First-principles data

r2SCAN meta-GGA run on an N dangling bond (backed by two Al and one Ga) with O in place of the N near the interface of SiO2 on the polar faces of Al0.25Ga0.75N, 1.0 Å into the Al0.25Ga0.75N from interface 2, the N face, (000-1), of Al0.25Ga0.75N against SiO2 (remark: one site in one model; shallow levels aren't counted) finished: charge state with the lowest formation energy at every Fermi level in the Al0.25Ga0.75N gap = 0.00 e
r2SCAN meta-GGA run on N dangling bond (backed by three Ga) with O in place of the N near the interface of Al2O3 on Al0.25Ga0.75N(0001), N-face Al0.25Ga0.75N(000-1)/Al2O3, interface no. 2, 1.2 Å on the Al0.25Ga0.75N side (remark: one site in one model; shallow levels aren't counted) finished: charge state with the lowest formation energy at every Fermi level in the Al0.25Ga0.75N gap = 0.00 e